MoSi2 [I4/mmm], molybdenum atoms randomly occupying silicon lattice sites, defect concentration 5% on the Si sublattice, 3.2 per 100 sites overall, FM starting configuration | PBEsol (remark: relaxed without spin) | density of states at the Fermi level 0.24 states/(eV atom)
ScAl [Pm-3m], freestanding 3.02-nm-thick (111)-oriented thin film, 31 atomic planes thick, aluminum outermost on each side | r2SCAN | density of states at the Fermi level 0.396 states/(eV atom)
amorphous Ta48Ti12N40 (a-Ta48Ti12N40), generated by melt quenching | LDA on PBEsol geometries (remark: one sample is partly crystalline; a learned potential made the glass) | density of states at the Fermi level 0.45 states/(eV atom)
ZrSi2 [Cmcm], chemical (antisite) disorder, degree of long-range order η = 0.76, 1 for perfect order, 0 for a random alloy | PBEsol (remark: the lattice partly rebuilt itself on relaxing) | density of states at the Fermi level 0.31 states/(eV atom) | energy above the perfect crystal 0.225 eV/atom
PtAl2 [Fm-3m], freestanding 1.25-nm-thick (110)-oriented thin film, 6-layer slab | PBEsol on rescaled r²SCAN geometries | density of states at the Fermi level 0.442 states/(eV atom)
Rh [Fm-3m], tin atoms randomly occupying rhodium lattice sites, 5.8 defects per 100 lattice sites | LDA on PBEsol geometries | density of states at the Fermi level 1.2 states/(eV atom)
Ru [P63/mmc], titanium atoms randomly occupying ruthenium lattice sites, 6.2 defects per 100 lattice sites | r²SCAN on PBEsol geometries | density of states at the Fermi level 0.79 states/(eV atom)
Zr3Al [Pm-3m], aluminum atoms randomly occupying zirconium lattice sites, 5.8 defects per 100 lattice sites, i.e. 8% of the Zr sublattice | r²SCAN on PBEsol geometries | density of states at the Fermi level 0.72 states/(eV atom)
CoAl [Pm-3m], randomly located carbon interstitial defects (C_i), 2.8 defects per 100 lattice sites, initialized ferromagnetically | PBEsol | density of states at the Fermi level 0.49 states/(eV atom)
TiSi [Pnma], freestanding 1.75-nm-thick (001)-oriented thin film, 28 atomic planes, top and bottom Si/Ti-terminated and truncated 1.13 Å above the next Si/Ti plane | RPBE on rescaled r²SCAN geometries | density of states at the Fermi level 0.528 states/(eV atom)
Ta2Si [I4/mcm], freestanding 1.17-nm-thick (101)-oriented thin film, 18 atomic layers, Ta termination top and bottom, bulk-truncated d12(Ta–Si) = 0.34 Å | r2SCAN | density of states at the Fermi level 0.745 states/(eV atom)
ZrN [Fm-3m], tungsten atoms randomly occupying zirconium lattice sites, 12.0 defects per 100 lattice sites, i.e. 24% of the Zr sublattice | LDA on PBEsol geometries | density of states at the Fermi level 0.31 states/(eV atom)
RhAl [Pm-3m], freestanding 0.43-nm-thick (111)-oriented thin film, 5 atomic planes thick, aluminum outermost on each side | PBEsol + non-self-consistent spin-orbit coupling on rescaled r²SCAN geometries | density of states at the Fermi level 0.477 states/(eV atom)
CuAl2 [I4/mcm], zinc atoms randomly occupying aluminum lattice sites, 11.9 defects per 100 lattice sites, i.e. 18% of the Al sublattice | PBEsol | density of states at the Fermi level 0.37 states/(eV atom)
Ta [Im-3m], freestanding 1.54-nm-diameter nanowire oriented along the [110] direction, periodic cell containing 48 atoms | PBEsol on rescaled r²SCAN geometries (remark: functionals differ widely on its moments) | density of states at the Fermi level 1.42 states/(eV atom)
Mo [Im-3m], randomly placed F atoms on Mo sites, 6.0 per 100 lattice sites | PBEsol (remark: many defects may have changed form on relaxing) | density of states at the Fermi level 0.63 states/(eV atom)
Pt2Al3 [P-3m1], freestanding 0.49-nm-diameter nanowire oriented along the [2-1-10] direction, modeled as a periodic Al3Pt2 cell of 5 atoms | RPBE on rescaled r²SCAN geometries (remark: partly reconstructed from the ideal cut) | density of states at the Fermi level 0.347 states/(eV atom)
amorphous Ti36W24N40 (a-Ti36W24N40), generated by melt quenching | LDA on PBEsol geometries (remark: its elements have begun to separate, so it may depend on the cell's size; a learned potential made the glass) | density of states at the Fermi level 0.49 states/(eV atom)
Co2Si [Pnma], randomly distributed Co vacancies, defect concentration 9% on the Co sublattice, 6.2 per 100 sites overall, FM starting configuration | LDA on PBEsol geometries (remark: any ferromagnetism of this host is weak, and may not be real) | density of states at the Fermi level 0.99 states/(eV atom)
Re [P63/mmc], free-standing 0.46 nm diameter [0001] nanowire, 5 atoms per repeat | PBEsol on rescaled r²SCAN geometries (remark: the relaxation wasn't fully converged) | density of states at the Fermi level 1.18 states/(eV atom)
W [Im-3m], antimony atoms randomly occupying tungsten lattice sites, 3.0 defects per 100 lattice sites | r²SCAN on PBEsol geometries | density of states at the Fermi level 0.38 states/(eV atom)
Al3Ir [P63/mmc], free-standing 0.83 nm thick (10-10) film, 7 atomic layers, both faces Al-terminated | PBEsol on rescaled r²SCAN geometries | density of states at the Fermi level 0.269 states/(eV atom)
NbP [I41md], freestanding 1.75-nm-thick (112)-oriented thin film, Nb-terminated upper face, dissimilar lower face, 16 atomic layers | PBEsol + non-self-consistent spin-orbit coupling on rescaled r²SCAN geometries (remark: functionals differ widely on its moments) | density of states at the Fermi level 0.279 states/(eV atom)
Al [Fm-3m], zinc atoms randomly occupying aluminum lattice sites, 25.0 defects per 100 lattice sites | PBEsol | density of states at the Fermi level 0.38 states/(eV atom)
NbAs [I41md], freestanding 0.69-nm-thick (100)-oriented thin film, slab of 4 atomic layers, ordered N adlayer (2.4 atoms/nm²) on the top surface | r2SCAN (remark: magnetic here, unlike the bulk, perhaps spuriously; functionals differ widely on its moments) | density of states at the Fermi level (per atom of the conductor) 0.549 states/(eV atom)
Al3Y [P63/mmc], yttrium atoms randomly occupying aluminum lattice sites, 6.2 defects per 100 lattice sites, i.e. 8% of the Al sublattice | LDA on PBEsol geometries | density of states at the Fermi level 0.48 states/(eV atom)
Al2Sc [Fd-3m], freestanding 0.95-nm-diameter nanowire oriented along the [110] direction, modeled as a periodic Al14Sc7 cell of 21 atoms | RPBE on rescaled r²SCAN geometries | density of states at the Fermi level 0.809 states/(eV atom)
NiAl [Pm-3m], zinc atoms randomly occupying aluminum lattice sites, 11.8 defects per 100 lattice sites, i.e. 24% of the Al sublattice | LDA on PBEsol geometries | density of states at the Fermi level 0.47 states/(eV atom)
OsSi [Pm-3m], freestanding 1.91-nm-thick (100)-oriented thin film, 13 atomic planes thick, silicon outermost on each side | PBEsol on rescaled r²SCAN geometries (remark: functionals differ widely on its moments) | density of states at the Fermi level 0.433 states/(eV atom)
Al3Ti [I4/mmm], freestanding 0.75-nm-diameter nanowire oriented along the [001] direction, D0_22, 24-atom repeat unit (Al18Ti6) | PBEsol on rescaled r²SCAN geometries (remark: partly reconstructed from the ideal cut) | density of states at the Fermi level 0.564 states/(eV atom)
Pt [Fm-3m], freestanding 1.13-nm-thick (111)-oriented thin film, slab of 5 atomic layers, ordered Cl adlayer (7.5 atoms/nm²) on the top surface | PBEsol + non-self-consistent spin-orbit coupling | density of states at the Fermi level (per atom of the conductor) 1.83 states/(eV atom)
amorphous Ti36Al54O10 (a-Ti36Al54O10), generated by melt quenching | LDA on PBEsol geometries (remark: a learned potential made the glass) | density of states at the Fermi level 0.63 states/(eV atom)